Calculated properties

formula  space group  system  method  remark  result
wolframite-type GaTaO4  P2/c  Ni substituting for Ta, 1 in 4  r2SCAN meta-GGA  -  substitution energy 10.44 eV
Au4 Ga1 Hf1  -  (100)-oriented film, ~7 Å slab cut parallel to the {110} planes of the tetragonal parent structure  DFT-LDA  -  computed band gap 0.00 eV
AuZn5  P21/m  -  PET-MAD-S 1.6 (machine-learned potential)  doubtful  bulk modulus 89 GPa
Ge5 Mo1 N8  Pmma, #51  near pair  r2SCAN meta-GGA  doubtful: the moment doesn't fit the electron count, so bands are partly filled on this k-mesh  net spin moment of the cell 1.333 μB; largest spin moment on one atom 0.432 μB
Au1 Ca1 Ga1 Mg1 Zn1  C2, #5  -  r2SCAN meta-GGA  -  density of states within about 0.4 eV of the Fermi level 0.432 states/eV per atom; shear modulus (Hill average) 21.71 GPa; Young's modulus (Hill average) 58.11 GPa; energy of mixing from CaAuZn2Ga and CaAuMg2Ga in the I4mm structure -9.870 meV/atom; Poisson's ratio (Hill average) 0.338; longitudinal speed of sound in a polycrystal 3.722 km/s
half-Heusler ErNiSb  F-43m  (110) surface, 4.4 Å film  DFT (PBEsol)  -  work function 3.15 eV
H2 Ra2 Te1  I4/mmm, #139  (101) face, t<sub>film</sub> = 8.5 Å  r2SCAN meta-GGA  -  computed band gap 2.34 eV
Cd2HgSSe2  P3m1  (11-20) surface, 4.3 Å film  HSE06 hybrid DFT  -  mean distance to the nearest neighbour 2.523 Å; distance between the film's outermost nuclei 2.707 Å; shortest distance between two atoms 2.461 Å
In12 Sc1 Sr3  P4/mmm, #123  -  HSE06 hybrid DFT  -  density of states within about 0.4 eV of the Fermi level 0.422 states/eV per atom
O9 Sr3 Ta2 Ti1  P-3m1, #164  neutral Ti<sub>Sr</sub> (site 2 of 2), 45 atoms per supercell  DFT (PBEsol)  -  density of states within about 0.4 eV of the Fermi level 0.267 states/eV per atom
Co3 Ge3 Pd1 Si1  Cm, #8  -  DFT (PBEsol)  -  elastic Debye temperature 363.4 K
LaAuN  P4/nmm  neutral Au vacancy, 24-atom cell  DFT-LDA  -  density of states within about 0.4 eV of the Fermi level 0.266 states/eV per atom
Ti2IrPtCu2Al2  P-4m2  neutral Cu vacancy (site 1 of 2), 32-atom cell, from the pure elements  r2SCAN meta-GGA  -  formation energy 0.18 eV
Ta6NbN7  Pm  W substituting for Ta (site 2 of 3), 1 in 12  r²SCAN+rVV10+SOC  doubtful: it includes the strain energy of another functional's geometry  substitution energy 2.03 eV
FeRuCoNi  Fmmm  -  DFT (PBEsol)  -  net magnetic moment 0.81 μB/atom
Bi3 In4  R-3, #148  neutral V<sub>In</sub> (site 2 of 3), 28-atom simulation cell, In-rich chemical potentials  DFT (PBEsol)  -  formation energy 0.48 eV
ScHfGa6  P4/mmm  -  HISS  -  density of states within about 0.4 eV of the Fermi level 0.264 states/eV per atom
La3 Ru1 Te1  C2/m, #12  (010) face, t<sub>film</sub> = 8.6 Å  HSE06 hybrid DFT  doubtful: it includes the strain energy of another functional's geometry  surface energy 0.73 J/m2
Mo4S2Se3Te3  P1  -  MVS  -  computed widest gap near the Fermi level 0.820 eV; computed gap between filled and empty levels 0.820 eV
In1 Rh2 Y3  P4/mmm, #123  (110) face, t<sub>film</sub> = 4.8 Å  r2SCAN meta-GGA  doubtful  density of states within about 0.2 eV of the Fermi level 0.599 states/eV per atom
Cs1 K1 Na2 Te2  C2/m, #12  Hg<sub>Na</sub>, site fraction 1/8  HSE06 hybrid DFT  -  computed widest gap near the Fermi level 1.114 eV; computed gap between filled and empty levels 0.000 eV
Pt4Cu2Al9  P-1  Li substituting for Cu, 1 in 4  DFT (PBEsol)  -  substitution energy 0.58 eV
Al4 Ge2 Rh1 Y2  I4/mmm, #139  (100) face, t<sub>film</sub> = 4.2 Å  r2SCAN meta-GGA  -  density of states within about 0.2 eV of the Fermi level 0.449 states/eV per atom
Cr2 O3  Immm, #71  (010) face, t<sub>film</sub> = 5.8 Å  r2SCAN meta-GGA  not the ground state  net magnetic moment 1.20 μB/atom